According to HSE06, monoclinic Ti₂NbVO₈F₂ (space group Cm) has an average distance from the Ti site to its 8 nearest neighbors of 2.296 Å.

At the r2SCAN+rVV10 level, monoclinic TiPtSe₂Te₂ (space group Cm) shows an average distance from the Ti site to its 8 nearest neighbors of 2.786 Å.

At the r2SCAN+rVV10 level, monoclinic WTiTe₄ (space group Cm) shows an average distance from the Ti site to its 8 nearest neighbors of 2.840 Å.